Simulation summary

DFT (LDA) run on orthorhombic HfV2Al3In (Fmm2, No. 42) finished: average DOS within approximately ±0.4 eV of the Fermi level = 0.610 states/eV per atom
CHGNet 0.3.0 (machine-learned potential) run on monoclinic MgCd5S6 (Cm, No. 8) finished: ω_max(Γ) of the simulation cell = 278.8 cm-1, enthalpy of mixing ΔH_mix from the F-43m end members CdS and MgS = 4.042 meV/atom